Simulation summary

When argon diffusing interstitially in rhodium silicide (#62) (kick-out geometry at rest (Ar replaces Si, which is ejected), at the highest saddle point of 3D diffusion, nearest neighbours 3 Rh + 3 Si, Rh and Si host atoms relaxed off their sites) is calculated with r2SCAN (remark: rough, from a coarse k-mesh), the V_rel is 28.8 Å³.
When aqueous-phase scission of the titanium–oxygen bond in Ti(OH)₃-OTi(OH)₃ (a molecular model for TiO₂) by HBr (extra explicit H2O: 3, etchant: 1 mol/L, preassociated, pathway: metal binds incoming ligand first) is calculated with ωB97M-V/SMD//B3LYP-D4 (remark: this method missed its lab check; includes the metal's uptake of water; the metal may hold too few waters; forms with a further bridge, which can be much lower, were left out), the complexation free energy at 25 °C (reactant complex minus separated reactants) is -36.5 kJ mol⁻¹, the Gibbs free energy of the first transition state (Ti-Br bond formation) relative to the separated reactants at 25 °C is 3.0 kJ mol⁻¹, the Gibbs free energy change from the separated reactants to the bond-intact intermediate bearing a new non-water ligand on the metal center at 25 °C is -5.1 kJ mol⁻¹ and the G(product complex) − G(separated reactants) at 25 °C is 6.4 kJ mol⁻¹.
We ran r2SCAN+rVV10 on the reaction C2H5* + H* → C2H6(g) (recombinative desorption) at two bonded surface atoms (In-C2H5 and As-H) on otherwise clean InAs(110) (1.57 nm² cell) (remark: not checked against measurements) and found that its reaction energy with products at infinite separation is -0.44 eV, its reaction energy, final state = products on the surface before desorption is -0.73 eV and its energy required to desorb the gaseous product is 0.29 eV.
We ran PBEsol on HSE06 geometries on the W_Hf-La_Zr complex in ordered Hf₀.₅Zr₀.₅O₂ (#7) (polar orthorhombic phase, Hf and Zr in alternate (001) planes, charge -1, spin 1, about C1 symmetry, nucleus: Zr with 7 O at 2.04 to 2.25 Å, 3.43 Å from the atom with the most spin) (remark: hardly checked against measurements for such a metal; the isotropic part is numerically unsure by about 3 MHz; the isotropic part lacks core polarization) and found that its ⁹¹Zr Fermi contact term A_iso is -6.83 MHz.
We ran PBEsol on r2SCAN geometries on Sb on W's site in amorphous Ta40W35Si25 (mean over sites) (remark: not checked against measurements; a learned potential made the glass; only 2 sites gave a value) and found that its energy of substitution with Sb and W chemical potentials taken from the bulk elements is 1.31 eV.
When the point defect Pᵢ in titanium disilicide (#63) (P pushes one Si aside and takes its lattice position, PH₃/H₂ atmosphere at 1 bar of each gas, barring compound formation) is calculated with r2SCAN+rVV10 on rescaled r2SCAN geometries (remark: not checked against measurements; the lowest interstitial has a host atom off its site, which may take a high barrier to reach; in the undisturbed crystal it would dissolve less, bind to vacancies more strongly and perhaps move faster), the log10 of the equilibrium concentration of dissolved P in atoms per host atom at 100 °C is -56.7, the log10 of the equilibrium concentration of dissolved P in atoms per host atom at 400 °C is -31.0 and the log10 of the equilibrium concentration of dissolved P in atoms per host atom at 800 °C is -18.9.
We ran PBEsol on r2SCAN+rVV10 geometries on perovskite BaTiO3 with 4 Ca for Ba and 4 Zr for Ti in 8 formula units (one quasi-random cell, stress-free, space group P1, pseudocubic axes a ≤ b ≤ c) (remark: not checked against measurements) and found that its site-averaged aa component of the Ti Born effective charge tensor is 6.14 e, its average Born dynamical charge of Ti along b is 5.89 e, its ⟨Z*cc⟩ of Ti is 5.16 e, its site-averaged aa component of the Zr Born effective charge tensor is 6.14 e, its average Born dynamical charge of Zr along b is 6.13 e and its ⟨Z*cc⟩ of Zr is 5.82 e.
When the Y_Al-Mg_Al complex in alpha-alumina (most stable configuration of each charge state) is calculated with HSE06 (remark: the supercell may bias an open shell's anisotropy; not checked against measurements), the linear strain dependence of the formation energy under in-plane biaxial tension on (001), defect charge +1, Fermi level pinned at the valence band edge is -500 meV/%, the lowest slope of formation energy vs. tensile strain among defect orientations, uniaxial stress along [100], charge +1, Fermi level at the valence band maximum is -217 meV/% and the max ∂E_form/∂ε for [100] uniaxial stress, tension positive, maximum taken over orientations, charge state q = +1, εF = VBM is -142 meV/%.
When the reaction Al(N(CH₃)₂)2I* → Al(N(CH₃)₂)2* + I* on Al-terminated D023-ZrAl₃(110) is calculated with optB88-vdW//rev-vdW-DF2 (remark: this method puts whole depositions too far uphill), the reaction energy relative to isolated adsorbed species, without coadsorbate interactions is -0.03 eV.
When V_O with added S near the a-HfO₂/a-In₃GaZn₂O₈ interface (at a depth of 0.1 Å in amorphous HfO₂ from interface 1) is calculated with r2SCAN (remark: one site in one model; a lower state of another sort isn't counted; a lower structure may be missing; the defect moves or rebonds away from this site; includes a wider rearrangement of the stack; its depth differs with its charge; not checked against measurements), the sulfur binding energy (positive when bound, relative to the free atom) for a midgap Fermi level in amorphous In₃GaZn₂O₈ is 1.79 eV.
When perovskite-phase SrTiO₃ with Bi occupying 4 of the Sr sites and Sc occupying 4 of the Ti sites in 8 formula units (Cc structure, single quasi-random supercell, no applied stress, pseudo-cubic axes a, b, c from shortest to longest) is calculated with r2SCAN+rVV10 (remark: not checked against measurements; omits the quantum motion that keeps real SrTiO3 non-polar; includes local shifts around the defects), the site-averaged Ti polar displacement δa is 0.019 Å, the average polar shift of Ti in the b direction is 0.154 Å and the mean Ti polar displacement ⟨uc⟩ is 0.154 Å.
When atomic H adsorbed on Si-terminated NiSi2(111) precovered with 10.4 Si per nm² (1.15 nm² cell) is calculated with RPBE//rev-vdW-DF2 (remark: the same calculation in rev-vdW-DF2 missed its lab check on clean surfaces), the E_f [reference species: H₂(g)] is -0.51 eV and the weakening of adsorption relative to the clean surface (positive if weaker) is -0.29 eV.
When aqueous [TiO(C6H5NO2)(H2O)4]²⁺ (octahedral, singlet, ligand bound by 1 carboxyl O, protonated at ring N; ligand, in any protonation state: picolinate) is calculated with B3LYP-D4/C-PCM with 12 explicit outer waters, the dav(Ti–O_carboxyl) is 1.991 Å, the mean bond length ⟨Ti–O_oxo⟩ is 1.645 Å, the mean Ti–O(H2O) bond length is 2.176 Å, the number of hydrogen bonds donated to outer-sphere water molecules is 8 and the hydrogen-bond number NHB (donor: outer waters, acceptor: solute) is 4.
We ran ωB97M-V//ωB97X-D3(BJ) on the gas-phase dissociative ionization e⁻ + Nb(iPr)Cl4 → Nb(iPr)Cl3⁺ + Cl + 2 e⁻ (remark: not checked against measurements) and found that its thermochemical threshold Eth(0 K) is 10.25 eV.
When an extra Mg atom in amorphous TaB2 (relaxed from the largest voids, mean over sites) is calculated with PBEsol on r2SCAN geometries (remark: not checked against measurements; a learned potential made the glass), the E_sol vs. bulk Mg is 1.15 eV.
When gaseous HfCpH (name: (cyclopentadienyl)hydridohafnium) is calculated with G0W0@ωB97X-D3(BJ)//ωB97X-D3(BJ) (remark: not checked against measurements; a ground state's spin is unsure; spin-contaminated; a structure keeps a stray imaginary mode), the negative of the energy of occupied level 7 relative to vacuum, counted from the highest, degenerate levels grouped is 18.0 eV, the negative of the energy of occupied level 8 relative to vacuum, counted from the highest, degenerate levels grouped is 18.4 eV, the negative of the energy of occupied level 9 relative to vacuum, counted from the highest, degenerate levels grouped is 22.9 eV and the negative of the energy of occupied level 10 relative to vacuum, counted from the highest, degenerate levels grouped is 27.4 eV.
We ran HSE06 on r2SCAN+rVV10 geometries on a 6-layer stack of MoS2 in AbA BcB CaC BcB CaC BcB stacking (sites lettered from the bottom, anions in capitals) (remark: not checked against measurements) and found that its fraction of the VBM state localized on layer 6 from the bottom is 4 %, its conduction band minimum at K relative to the top vacuum level is -4.265 eV, its fraction of the CBM probability density in layer 1 from the bottom is 100 %, its fraction of the CBM probability density in layer 2 from the bottom is 0.00 %, its fraction of the CBM probability density in layer 3 from the bottom is 0.00 % and its fraction of the CBM probability density in layer 4 from the bottom is 0.00 %.
When monolayer boron phosphide on a polar monolayer of CuInP2Se6 (2×2 on 1×1 cells, the polar layer strained to fit, the polar layer's dipole towards boron phosphide, which lies on its side with the Cu) is calculated with optB86b-vdW (remark: not checked against measurements), the valence band offset (boron phosphide's edge minus the polar layer's) is 0.122 eV, the valence band edge of boron phosphide relative to the vacuum below the polar layer is -5.726 eV, the conduction band offset (boron phosphide's edge minus the polar layer's) is 0.025 eV and the conduction band edge of boron phosphide relative to the vacuum below the polar layer is -4.861 eV.
We ran r2SCAN+rVV10 on the reaction Sn-O + NH3 → Sn-NH2 + H-O of one molecule with one Sn-O bond in glassy SnO₂ (local geometry of one bond selected for a low transition state: length 2.01 Å, Sn–O–Sn angles involving it 132° and 138°, 6 O nearest neighbours at the attacked Sn, 3 Sn at the leaving O) (remark: a learned potential made the glass; other bonds change too; the attacked bond doesn't fully break) and found that its zero-point energy (ZPE) contribution to the transition state energy, referenced to the isolated molecule and the empty glass is 0.04 eV and its ZPE-corrected minus uncorrected reaction energy (both measured from the free gas and the empty glass) is 0.15 eV.
We ran r2SCAN on HSE06 geometries on the point defect Rh_Zr in monoclinic zirconia (charge -2, spin 1/2, about C1 symmetry, nucleus: Zr with 7 O at 1.98 to 2.27 Å, 3.26 Å from the atom with the most spin) (remark: this charge is never the stable one) and found that its net unpaired spin inside the atomic Voronoi polyhedron is 0.003 electrons.
When an In atom (bonded to 5 O; 3.29 Å from the defect) at interstitial H (charge +1; as a hydroxyl; nearest metals In at 2.5 Å, In at 2.6 Å, In at 2.6 Å, In at 2.7 Å and Ga at 2.8 Å) in amorphous In-Ga-Zn oxide (In:Ga:Zn = 4:1:1) is calculated with HSE06 on r2SCAN geometries (remark: such values missed their lab check, which had only other elements; a learned potential made the glass), the C_Q (e²qQ/h) of ¹¹⁵In is 194 MHz.
We ran HSE06 on r2SCAN geometries on an O atom (bonded to 4 In; 3.20 Å from the defect) at interstitial H (charge -1; as a hydroxyl; nearest metals In at 2.5 Å, Ga at 2.6 Å, In at 2.6 Å, In at 2.7 Å and In at 3.3 Å) in amorphous In-Ga oxide (In:Ga = 2:1) (remark: such values missed their lab check; a learned potential made the glass; metals trap two of the electrons, and in HSE06 such forms are almost never as stable as charge +1) and found that its ¹⁷O C_Q is 4.56 MHz.
We ran optB88-vdW//rev-vdW-DF2 on the reaction 1/2 [Cu(iPr-amd)]2(g) + 1/2 Al(CH3)3(g) → Cu(s) + 1/2 Al(iPr-amd)(CH3)2(g) + 1/2 HiPr-amd(g) + 1/4 C2H4(g) (HiPr-amd: N,N'-diisopropylacetamidine, iPr-amd: N,N'-diisopropylacetamidinate) (remark: this method missed its lab check, putting depositions too far uphill) and found that its reaction energy (electronic) is -1.06 eV, its Gibbs free energy change at 200 °C for gaseous reactants and products each at 1 bar is -1.26 eV, its Gibbs free energy change at 300 °C for gaseous reactants and products each at 1 bar is -1.30 eV and its Gibbs free energy change at 400 °C for gaseous reactants and products each at 1 bar is -1.35 eV.
When the reaction SiI2N(CH3)2* → N(CH3)2* + SiI2* on Si-terminated ZrSi2(021) (axes c < a < b) is calculated with optB88-vdW//rev-vdW-DF2 (remark: the same calculation in rev-vdW-DF2 missed its lab check; the barrier may be too low, as DFT didn't follow the whole path), the reaction barrier measured from the adsorbed reactant is 0.38 eV.